Q: What does PBEsol give for BaSrNi2Sn2 in Cm (-0.75% biaxial strain in the (001) plane)?
A: The density of states within about 0.2 eV of the Fermi level is 0.555 states/eV per atom, the energy relative to the unstrained cell is 0.712 meV/atom and the mean in-plane stress, positive in tension is -0.598 GPa.

Q: What does OFR2 give for WPt5 in P4/mmm?
A: The density of states within about 0.2 eV of the Fermi level is 1.188 states/eV per atom.

Q: What does OFR2 give for Cd2NaCsSb2 in P-3m1, #164 (-1.5% uniaxial strain along [1-100])?
A: The density of states within about 0.2 eV of the Fermi level is 0.050 states/eV per atom.

Task: estimate the rev-vdW-DF2 result for SnZrHfTe6 in P3m1, #156 (-0.8% biaxial strain in the (11-20) plane).
Answer: density of states within about 0.2 eV of the Fermi level 0.353 states/eV per atom, energy relative to the unstrained cell 0.739 meV/atom and mean in-plane stress, positive in tension -0.472 GPa

Task: estimate the LDA result for TaAu5 in P4/mmm.
Answer: density of states within about 0.2 eV of the Fermi level 0.467 states/eV per atom

Task: estimate the HSE06 result for Al2CoPd6 in Fmmm, #69 (remark: not the ground state).
Answer: density of states within about 0.2 eV of the Fermi level 0.228 states/eV per atom, spin polarisation near the Fermi level 8.27 % and largest spin moment on one atom 2.503 μB

Task: estimate the LAK result for Co3N in P6322 (spins ferromagnetic).
Answer: density of states within about 0.2 eV of the Fermi level 0.859 states/eV per atom, spin polarisation near the Fermi level -23.03 % and largest spin moment on one atom 1.917 μB

Task: estimate the HSE12s result for Co3Sr in R-3m, #166 (on the lattice of SrCu3).
Answer: density of states within about 0.2 eV of the Fermi level 0.372 states/eV per atom, spin polarisation near the Fermi level -14.06 % and largest spin moment on one atom 2.065 μB

Q: What does r²SCAN-L give for Cu3Pd2Ni2Ti in P4mm, #99?
A: The density of states within about 0.2 eV of the Fermi level is 0.300 states/eV per atom.

Task: estimate the PBEsol result for SnNi6Ca2C in R-3m, #166.
Answer: density of states within about 0.2 eV of the Fermi level 0.512 states/eV per atom

Task: estimate the vdW-DF-cx result for Mn2Pd3Ni3 in Pmmm.
Answer: density of states within about 0.2 eV of the Fermi level 0.978 states/eV per atom, spin polarisation near the Fermi level -10.15 % and largest spin moment on one atom 3.461 μB

Task: estimate the PBEsol result for La4O3 in I4/mmm, #139 (+1% biaxial strain in the (001) plane).
Answer: density of states within about 0.2 eV of the Fermi level 0.742 states/eV per atom, energy relative to the unstrained cell 2.631 meV/atom and mean in-plane stress, positive in tension 1.876 GPa

Task: estimate the r²SCAN+rVV10 result for ZnHf3O in Cmcm, #63.
Answer: density of states within about 0.2 eV of the Fermi level 0.514 states/eV per atom

Q: What does LAK give for Al3AgTi in P3m1, #156 (at 20 GPa)?
A: The density of states within about 0.2 eV of the Fermi level is 0.499 states/eV per atom.

Task: estimate the r²SCAN+rVV10 result for Rb3CrTe4 in I-43m.
Answer: density of states within about 0.2 eV of the Fermi level 0.644 states/eV per atom, spin polarisation near the Fermi level 98.10 % and largest spin moment on one atom 2.394 μB

Q: What does HSE06 give for Sn4Au2Cu in R-3m, #166?
A: The density of states within about 0.2 eV of the Fermi level is 0.362 states/eV per atom.